1. interstitial hydrogen in amorphous InGaZnO$_4$ quenched at 270 K/ps, q = -1, O–H group with O–Zn = 1.97 Å, O–Ga = 2.13, 2.28 Å, H···O = 2.01 Å to the next O: DFT (r2SCAN) (remark: a learned potential made the glass; this method's wavenumbers just missed their lab check) harmonic O–H bond-stretching wavenumber 3462 1/cm, R_O-H 0.980 Å, H Bader charge 0.62 e